First-principles data

Within HSE06, HfRuVN3 in Imm2 (on the lattice of HfTiVN3) (remark: doubtful: the cell isn't fully relaxed) is found to have a DOS near E_F (about ±0.2 eV) of 0.157 states/eV per atom, a spin polarization near the Fermi level of 95.82 % and a largest on-site spin moment of 1.657 μ_B.
Within HSE06, Ca₂Co₃Zn in R-3m is found to have a DOS near E_F (about ±0.2 eV) of 0.296 states/eV per atom, a spin polarization near the Fermi level of 58.99 % and a largest on-site spin moment of 1.958 μ_B.
IrCu3 in Pmm2 was studied in revTPSS, where its DOS near E_F (about ±0.2 eV) equals 0.679 states/eV per atom.
Within LDA, B2 cobalt monoaluminide in Pm-3m (+3.6% [110]/[001] shear strain) is found to have a DOS near E_F (about ±0.2 eV) of 0.504 states/eV per atom, a mean Fermi velocity ⟨v_F⟩ of 3.076 10⁵ m/s, a strain energy of 7.201 meV/atom and a shear stress σ_s of 5.877 GPa.